Computed values

Calculations on the 121Sb Mössbauer spectrum of NaSbTe₂ in R3̄m with r²SCAN+rVV10 yield an isomer shift against InSb (Sb) of -7.21 mm/s, a quadrupole coupling (Sb) of -0.75 mm/s, a field gradient Vzz (Sb) of 1.72 ×10²¹ V/m² and a field gradient's asymmetry (Sb) of 0.00.
Calculations on YRh5SnP2 in P4/mmm with r2SCAN yield an electrons per atom (filled shells, Y 4d) of 2.0, a band centre from the Fermi level (filled shells, Y 4d) of -3.73 eV, an electrons per atom (filled shells, Rh 4d) of 8.3, a band centre from the Fermi level (filled shells, Rh 4d) of -2.86 eV, an electrons per atom (filled shells, Sn 5s) of 1.4 and a band centre from the Fermi level (filled shells, Sn 5s) of -8.09 eV.
With r²SCAN + SOC, we obtain for FePt4 in R-3m a magnetic anisotropy constant of -1.73 MJ/m³, a magnetic anisotropy energy of -0.80 meV per magnetic atom and a spin magnetisation of 0.65 T.
Calculations on Pd₃PtSe₄ in P4₂/m with r2SCAN yield an interband ε2 (3 eV) of 9.9 and an interband ε2 (5 eV) of 7.5.
With r2SCAN, we obtain for YFeRuB2 in I-4m2 a shear modulus of 80.8 GPa, a Young's modulus of 189 GPa, a Poisson ratio of 0.17, a density of 6.82 g/cm³, a hydrostatic bulk modulus of 95.6 GPa and a universal anisotropy index of 0.55.
Calculations on Bi₂La₄N₂Se in C2/m with r²SCAN+rVV10 yield an energy of formation of -1.57 eV per atom.
With r2SCAN, we obtain for BaAuGa2 in Cmcm a wavelength (dip in reflectance) of 420 nm and a reflectance (dip in reflectance) of 45 %.
With r2SCAN, we obtain for Mg2Pt3Sn2 in R3m an energy of formation of -0.70 eV per atom.